Simulation summary

Crystal; Space group; Method; Remark; Total magnetic moment per atom [μB per atom]
AgNbO4; P2_1/c; DFT (r2SCAN); -; 0.00
TiW2O7; P2_1; r2SCAN+U+rVV10; the magnetic order is undecided; 0.20
In2SnO5; C2/c; r2SCAN+rVV10; -; 0.00
YPtCrO5; Pmn2_1; r2SCAN+U; -; 0.00
ZrSnN2; R3m; r2SCAN+rVV10; -; 0.00
Nb6WBi; I4/mmm; DFT (r2SCAN); -; 0.00
Nb4VTe4; Cm; DFT (r2SCAN); -; 0.00
B11O3S9; P3; r2SCAN+rVV10; -; 0.00
Mg3O2S; C2/m; r2SCAN+rVV10; -; 0.00
SrAlSbO4; Pnma; DFT (r2SCAN); -; 0.00
Nb3As4; I-43d; r2SCAN+rVV10; -; 0.00
BaTiP2; Cmcm; DFT (r2SCAN); -; 0.00
Pr2Mn4GeSiC2; Amm2; DFT (r2SCAN); 4f moments left out; 0.00
RuSiO6; P2_1/c; r2SCAN+rVV10; -; 0.00
W5AuBi; P2/m; DFT (r2SCAN); -; 0.00
Ag2Cu4O4(SeO3); P-1; r2SCAN+rVV10; -; 0.00
Fe4Pt; R-3m; DFT (r2SCAN); -; 2.43
Rb2Ni(SO4)2·6H2O; P2_1/c; DFT (r2SCAN); the magnetic order is undecided; 0.06
Be2Nb2O7; P-1; DFT (PBEsol); -; 0.00
WAsO4; Pmc2_1; r2SCAN+rVV10; -; 0.00
Ni2BeSi2; P3m1; DFT (r2SCAN); -; 0.00
Sr4O3; Cmmm; DFT (r2SCAN); -; 0.00
Mn5S8; P-4; r2SCAN+rVV10; -; 0.85
BaLaTc2O5N; P4/mmm; hybrid DFT (HSE06); -; 0.00